DFT results

Crystal  System  Method  Remark  Result
bare Ta(110)  ordered monolayer of the thiol C11H24S (R-SH → RS* + ½ H2, R = undecyl), 4.35 molecules per nm², 1 per cell  r2SCAN+rVV10 on rev-vdW-DF2 geometries  not checked against measurements  energy of reaction per attached molecule starting from the unfunctionalised substrate and the gas (negative if downhill) -3.89 eV; substrate workfunction (WF) before SAM deposition 5.01 eV
bare Ni(111)  ordered monolayer of the amine C18H39N (R-NH2 → RNH2*, R = octadecyl), 4.81 molecules per nm², 1 per cell  optB88-vdW on rev-vdW-DF2 geometries  not checked against measurements  energy of reaction per attached molecule starting from the unfunctionalised substrate and the gas (negative if downhill) -2.88 eV
bare Pt(111)  ordered monolayer of the sulfonic acid C18H38O3S (R-SO3H → RSO3* + ½ H2, R = octadecyl), 3.75 molecules per nm², 1 per cell  optB88-vdW on rev-vdW-DF2 geometries  not checked against measurements  energy of reaction per attached molecule starting from the unfunctionalised substrate and the gas (negative if downhill) -2.63 eV
bare wurtzite ZnO(10-10)  ordered monolayer of the carboxylic acid C13H26O2 (R-COOH → RCOO* + H*, R = dodecyl, H* on a surface anion), 4.47 molecules per nm², 3 per cell  optB88-vdW on rev-vdW-DF2 geometries  not checked against measurements  energy of reaction per attached molecule starting from the unfunctionalised substrate and the gas (negative if downhill) -3.42 eV
bare CoSi2(111), ending in a Si-Co-Si trilayer  ordered monolayer of the thiol C18H38S (R-SH → RS* + ½ H2, R = octadecyl), 3.28 molecules per nm², 2 per cell  rev-vdW-DF2  not checked against measurements  energy of reaction per attached molecule starting from the unfunctionalised substrate and the gas (negative if downhill) -2.92 eV; area-normalised energy of reaction between the uncoated substrate and the vapour (negative when exothermic) -9.6 eV/nm²; substrate workfunction (WF) before SAM deposition 5.32 eV
clean rutile TiO2(110) slab  ordered monolayer of the carboxylic acid C5H10O2 (R-COOH → RCOO* + H*, R = butyl, H* on a surface anion), 2-molecule cell, 5.23 molecules/nm²  r2SCAN+rVV10 on rev-vdW-DF2 geometries  not checked against measurements; sensitive to the slab's thickness; not every molecule is bonded to the surface; protons moved, so the layer isn't quite the equation's product  energy of reaction per attached molecule starting from the unfunctionalised substrate and the gas (negative if downhill) -1.71 eV
clean TiN(100)  ordered monolayer of the carboxylic acid C12H25NO2 (R-COOH → RCOO* + ½ H2, R = 11-aminoundecyl), 2-molecule cell, 3.2 molecules/nm²  r2SCAN+rVV10 on rev-vdW-DF2 geometries  not checked against measurements  energy of reaction per attached molecule starting from the unfunctionalised substrate and the gas (negative if downhill) -3.44 eV; substrate workfunction (WF) before SAM deposition 2.79 eV
bare Cu(111)  ordered monolayer of the phosphonic acid C4H11O3P (R-PO(OH)2 → RPO3* + H2, R = butyl), 5.21 molecules per nm², 2 per cell  r2SCAN+rVV10 on rev-vdW-DF2 geometries  not checked against measurements; the molecules pull a cation off the surface, and may etch it  energy of reaction per attached molecule starting from the unfunctionalised substrate and the gas (negative if downhill) -1.04 eV
clean Al(111)  ordered monolayer of C6H6O (R-OH → RO* + ½ H2, R = phenyl), 2-molecule cell, 4.84 molecules/nm²  BEEF-vdW on rev-vdW-DF2 geometries  not checked against measurements; a thicker slab binds a little more weakly  energy of reaction per attached molecule starting from the unfunctionalised substrate and the gas (negative if downhill) -1.20 eV
clean RuAl(110)  ordered monolayer of the carboxylic acid C5H10O2 (R-COOH → RCOO* + ½ H2, R = butyl), 2-molecule cell, 5.32 molecules/nm²  optB88-vdW on rev-vdW-DF2 geometries  not checked against measurements; r2SCAN+rVV10's magnetism here may be an artefact  energy of reaction per attached molecule starting from the unfunctionalised substrate and the gas (negative if downhill) -1.84 eV
clean Re(0001)  ordered monolayer of the phosphonic acid C10H6F17O3P (R-PO(OH)2 → RPO3H* + ½ H2, R = 1H,1H,2H,2H-perfluorodecyl), 1-molecule cell, 2.54 molecules/nm²  BEEF-vdW on rev-vdW-DF2 geometries  not checked against measurements  energy of reaction per attached molecule starting from the unfunctionalised substrate and the gas (negative if downhill) -2.29 eV; substrate workfunction (WF) before SAM deposition 5.24 eV
clean Ti(0001)  ordered monolayer of the phosphonic acid C12H27O3P (R-PO(OH)2 → RPO3H* + ½ H2, R = dodecyl), 1-molecule cell, 4.49 molecules/nm²  optB88-vdW on rev-vdW-DF2 geometries  not checked against measurements; r2SCAN+rVV10's magnetism here may be an artefact; without spin, though the layer may be magnetic  energy of reaction per attached molecule starting from the unfunctionalised substrate and the gas (negative if downhill) -5.36 eV
bare rutile SnO2(110)  ordered monolayer of the phosphonic acid C10H6F17O3P (R-PO(OH)2 → RPO3H* + H*, R = 1H,1H,2H,2H-perfluorodecyl, H* on a surface anion), 2.33 molecules per nm², 1 per cell  r2SCAN+rVV10 on rev-vdW-DF2 geometries  not checked against measurements; sensitive to the slab's thickness; protons moved, so the layer isn't quite the equation's product  energy of reaction per attached molecule starting from the unfunctionalised substrate and the gas (negative if downhill) -5.05 eV
bare WC(0001), ending in W  ordered monolayer of the thiol C10H5F17S (R-SH → RS* + ½ H2, R = 1H,1H,2H,2H-perfluorodecyl), 1-molecule cell, 3.42 molecules/nm²  rev-vdW-DF2  not checked against measurements  energy of reaction per attached molecule starting from the unfunctionalised substrate and the gas (negative if downhill) -3.18 eV; area-normalised energy of reaction between the uncoated substrate and the vapour (negative when exothermic) -10.9 eV/nm²; substrate workfunction (WF) before SAM deposition 5.12 eV
clean Pd(111)  ordered monolayer of the carboxylic acid C5H10O2 (R-COOH → RCOO* + ½ H2, R = butyl), 1-molecule cell, 3.81 molecules/nm²  r2SCAN+rVV10 on rev-vdW-DF2 geometries  not checked against measurements; r2SCAN+rVV10's magnetism here may be an artefact  energy of reaction per attached molecule starting from the unfunctionalised substrate and the gas (negative if downhill) -0.80 eV; substrate workfunction (WF) before SAM deposition 5.34 eV
clean Ir(111)  ordered monolayer of the phosphonic acid C10H6F17O3P (R-PO(OH)2 → RPO3H* + ½ H2, R = 1H,1H,2H,2H-perfluorodecyl), 1-molecule cell, 2.62 molecules/nm²  rev-vdW-DF2  not checked against measurements; a thicker slab probably binds a little more strongly  energy of reaction per attached molecule starting from the unfunctionalised substrate and the gas (negative if downhill) -1.65 eV; area-normalised energy of reaction between the uncoated substrate and the vapour (negative when exothermic) -4.3 eV/nm²
clean AlN(10-10)  ordered monolayer of the alcohol C8H18O (R-OH → RO* + H*, R = octyl, H* on a surface anion), 1-molecule cell, 3.24 molecules/nm²  optB88-vdW on rev-vdW-DF2 geometries  not checked against measurements  energy of reaction per attached molecule starting from the unfunctionalised substrate and the gas (negative if downhill) -4.08 eV
bare Ag(111)  ordered monolayer of the alcohol C8H18O (R-OH → RO* + ½ H2, R = octyl), 4.63 molecules per nm², 1 per cell  optB88-vdW on rev-vdW-DF2 geometries  not checked against measurements  energy of reaction per attached molecule starting from the unfunctionalised substrate and the gas (negative if downhill) -0.71 eV
bare Rh(111)  ordered monolayer of the alkyne C14H26 (R-C≡CH → RCC* + ½ H2, R = dodecyl), 5.36 molecules per nm², 1 per cell  rev-vdW-DF2  not checked against measurements  energy of reaction per attached molecule starting from the unfunctionalised substrate and the gas (negative if downhill) -2.83 eV; area-normalised energy of reaction between the uncoated substrate and the vapour (negative when exothermic) -15.2 eV/nm²; substrate workfunction (WF) before SAM deposition 5.46 eV
clean Nb(110)  ordered monolayer of the thiol C8H18S (R-SH → RS* + ½ H2, R = octyl), 2-molecule cell, 5.21 molecules/nm²  BEEF-vdW on rev-vdW-DF2 geometries  not checked against measurements  energy of reaction per attached molecule starting from the unfunctionalised substrate and the gas (negative if downhill) -2.62 eV; substrate workfunction (WF) before SAM deposition 4.69 eV
bare tetragonal SrTiO3(001), TiO2-ended  ordered monolayer of the carboxylic acid C13H26O2 (R-COOH → RCOO* + H*, R = dodecyl, H* on a surface anion), 4.95 molecules per nm², 3 per cell  rev-vdW-DF2  not checked against measurements  energy of reaction per attached molecule starting from the unfunctionalised substrate and the gas (negative if downhill) -2.66 eV; area-normalised energy of reaction between the uncoated substrate and the vapour (negative when exothermic) -13.2 eV/nm²
clean NiAl(110)  ordered monolayer of the phosphonic acid C6H7O3P (R-PO(OH)2 → RPO3H* + ½ H2, R = phenyl), 2-molecule cell, 4.33 molecules/nm²  rev-vdW-DF2  not checked against measurements  energy of reaction per attached molecule starting from the unfunctionalised substrate and the gas (negative if downhill) -2.55 eV; area-normalised energy of reaction between the uncoated substrate and the vapour (negative when exothermic) -11.0 eV/nm²; substrate workfunction (WF) before SAM deposition 4.90 eV
clean GaN(10-10)  ordered monolayer of the alcohol C18H38O (R-OH → RO* + H*, R = octadecyl, H* on a surface anion), 1-molecule cell, 3.04 molecules/nm²  r2SCAN+rVV10 on rev-vdW-DF2 geometries  not checked against measurements  energy of reaction per attached molecule starting from the unfunctionalised substrate and the gas (negative if downhill) -4.05 eV
clean Co(0001)  ordered monolayer of the phosphonic acid C12H24F3O3P (R-PO(OH)2 → RPO3H* + ½ H2, R = 12,12,12-trifluorododecyl), 1-molecule cell, 4.76 molecules/nm²  r2SCAN+rVV10 on rev-vdW-DF2 geometries  not checked against measurements  energy of reaction per attached molecule starting from the unfunctionalised substrate and the gas (negative if downhill) -2.80 eV; substrate workfunction (WF) before SAM deposition 5.09 eV
clean MgO(100)  ordered monolayer of the amine C10H6F17N (R-NH2 → RNH2*, R = 1H,1H,2H,2H-perfluorodecyl), 2-molecule cell, 3.25 molecules/nm²  r2SCAN+rVV10 on rev-vdW-DF2 geometries  not checked against measurements  energy of reaction per attached molecule starting from the unfunctionalised substrate and the gas (negative if downhill) -1.51 eV
clean Ru(0001)  ordered monolayer of the amine C18H39N (R-NH2 → RNH2*, R = octadecyl), 1-molecule cell, 5.29 molecules/nm²  rev-vdW-DF2  not checked against measurements  energy of reaction per attached molecule starting from the unfunctionalised substrate and the gas (negative if downhill) -2.39 eV; area-normalised energy of reaction between the uncoated substrate and the vapour (negative when exothermic) -12.6 eV/nm²; substrate workfunction (WF) before SAM deposition 5.35 eV
uncoated beta-Mo2N(001)  ordered monolayer of the thiol C12H26S (R-SH → RS* + ½ H2, R = dodecyl), 2-molecule cell, 3.69 molecules/nm²  r2SCAN+rVV10 on rev-vdW-DF2 geometries  not checked against measurements; r2SCAN+rVV10's magnetism here may be an artefact; the uncoated surface has a lower, rebuilt form  energy of reaction per attached molecule starting from the unfunctionalised substrate and the gas (negative if downhill) -3.13 eV
bare monoclinic WO3(001)  ordered monolayer of the carboxylic acid C7H5F9O2 (R-COOH → RCOO* + H*, R = 1H,1H,2H,2H-perfluorohexyl, H* on a surface anion), 3.69 molecules per nm², 2 per cell  optB88-vdW on rev-vdW-DF2 geometries  not checked against measurements; protons moved, so the layer isn't quite the equation's product  energy of reaction per attached molecule starting from the unfunctionalised substrate and the gas (negative if downhill) -2.16 eV
diamond(111), with one H on each top C atom  ordered monolayer of the alkene C10H20 (C-H* + R-CH=CH2 → C-CH2CH2R*, R = octyl), 5.21 molecules per nm², 2 per cell  BEEF-vdW on rev-vdW-DF2 geometries  not checked against measurements  energy of reaction per attached molecule starting from the unfunctionalised substrate and the gas (negative if downhill) -0.43 eV
clean W(110)  ordered monolayer of the carboxylic acid C12H24O3 (R-COOH → RCOO* + ½ H2, R = 11-hydroxyundecyl), 2-molecule cell, 4.04 molecules/nm²  r2SCAN+rVV10 on rev-vdW-DF2 geometries  not checked against measurements; a carboxylate has bent over, and binds through its carbon too  energy of reaction per attached molecule starting from the unfunctionalised substrate and the gas (negative if downhill) -3.24 eV
bare Au(111)  ordered monolayer of the carboxylic acid C12H22O2 (R-COOH → RCOO* + ½ H2, R = undec-10-enyl), 5.49 molecules per nm², 2 per cell  r2SCAN+rVV10 on rev-vdW-DF2 geometries  not checked against measurements; without the herringbone reconstruction  energy of reaction per attached molecule starting from the unfunctionalised substrate and the gas (negative if downhill) -0.78 eV; substrate workfunction (WF) before SAM deposition 5.28 eV
bare rutile GeO2(110)  ordered monolayer of the phosphonic acid C4H11O3P (R-PO(OH)2 → RPO3H* + H*, R = butyl, H* on a surface anion), 2.8 molecules per nm², 1 per cell  BEEF-vdW on rev-vdW-DF2 geometries  not checked against measurements; sensitive to the slab's thickness  energy of reaction per attached molecule starting from the unfunctionalised substrate and the gas (negative if downhill) -2.43 eV